TiNbCo4 (F-43m), +1.5% biaxial strain parallel to (001) by GGA-PBE -> density of electronic states g(E) within roughly 0.2 eV on either side of the Fermi level 1.483 states/eV per atom, near-E_F spin polarization -15.30 %, maximum local spin moment 0.468 μ_B, energy relative to the unstrained structure 5.785 meV atom⁻¹, average in-plane stress (tensile positive) 4.925 GPa